Simulation summary

1. V_N–Cl complex near the interface of SiO2 with Si3N4, at a depth of 1.1 Å in amorphous SiO2 from interface 1: HSE06 hybrid DFT (remark: one site in one model; the defect moves or rebonds away from this site; its rebonding leaves an atom further out short of a bond; not checked against measurements) chlorine binding energy (positive when bound, relative to the free atom) for a charge-conserving reaction at q = 0 0.85 eV, binding energy of Cl relative to a free Cl atom (positive if bound), Fermi level at the VBM of amorphous Si3N4 2.96 eV, binding energy E_b referenced to an isolated Cl atom, positive for a bound state, for the Fermi level at the middle of the amorphous Si3N4 band gap 0.85 eV, chlorine binding energy (positive when bound, relative to the free atom) for E_F at the bottom of the conduction band of amorphous Si3N4 -0.63 eV